DFT results

r²SCAN gives a-InGaZnO4 (cooled at 3 K/ps) with interstitial Cl (charge -1, as a chloride ion, with Cl bonded to Ga at 2.47 Å, Zn at 2.79 Å, Zn at 2.81 Å) (remark: a learned potential made the glass) a highest harmonic wavenumber of the defect's atoms, with the host held of 224 cm-1 and a Bader charge of that Cl of -0.70 e.